DFT results

CsCl-type ruthenium aluminide, +2.4% uniaxial strain along [110] by BLYP (remark: without LO-TO splitting) -> ω_max(Γ) 286 cm⁻¹
orthorhombic Mn2PtNi5 (space group Cmmm, no. 65) by DFT-PBEsol -> first-shell Ni bond distance (max.) 2.616 Å
trigonal RhCo2Ni (space group P3m1, no. 156) by DFT-PBE -> V/N 11.9 Å³ per atom
RbLuTi2O6 (space group Amm2), on the lattice of KLuTi2O6 by DFT (r2SCAN) -> calculated direct band gap 3.213 eV
hexagonal CrPI (space group P-6m2, no. 187) by r2SCAN+rVV10 -> magnetic moment per atom 1.00 μ_B/atom
orthorhombic Sc2In3AlN6 (space group Pmmm, no. 47) by PBE0 -> calculated electronic band gap 2.63 eV
rhombohedral Hg2SSe (space group R-3m, no. 166) by SCAN -> N(E) within ~0.2 eV of E_F 0.461 states/eV per atom, Fermi velocity averaged over the Fermi surface 5.472 10⁵ m/s
orthorhombic Nb3V2N5 (space group Amm2, no. 38), +2% biaxial strain in the (100) plane, other dimensions held by DFT-PBEsol -> mean nearest-neighbour distance 2.159 Å, smallest first-neighbour distance of niobium 2.198 Å, first-shell Nb bond distance (max.) 2.210 Å
orthorhombic ZrNbMn (space group Imma, no. 74) by SevenNet-0 (machine-learned potential) (remark: doubtful: it relaxed to a cell whose proportions differ from the given one's by over 8%) -> frequency of the lowest Γ-point optical mode (negative values denote imaginary frequencies) -38.87 cm⁻¹
hexagonal niobium mononitride (space group P-62m, no. 189) by DFT (r2SCAN) -> N(E) within ~0.2 eV of E_F 0.124 states/eV per atom
rhombohedral Cu3InAlO6 (space group R3m, no. 160) by DFT-PBEsol -> density 5.767 g/cc, mean nearest-neighbour distance 1.936 Å, unit-cell edge length a 3.239 Å, cell parameter along the c axis 40.73 Å, average Cu-site bond length (4 nearest neighbors) 1.957 Å
trigonal PtSeTe (space group P3m1, no. 156), at 1 GPa by optB88-vdW -> calculated electronic band gap 0.00 eV